{"compound": "HfVMn4 intermetallic", "space_group": "F-43m, no. 216", "system": "Ta on the Hf site, 1 out of 4", "method": "r²SCAN", "remark": "doubtful", "density of states within about 0.4 eV of the Fermi level [states/eV per atom]": 0.800, "spin polarisation near the Fermi level [%]": 25.61, "net spin moment of the cell [μB]": 22.12, "largest spin moment on one atom [μB]": 2.395}